First-principles data

[r2SCAN+rVV10] Li(NH3)At (space group P21): calculated least direct gap = 3.75 eV, calculated band gap with spin-orbit coupling = 2.96 eV, calculated least direct gap with spin-orbit coupling = 2.96 eV
[HSE06] U(PO4)(OH) (space group Cmce): calculated least direct gap = 3.26 eV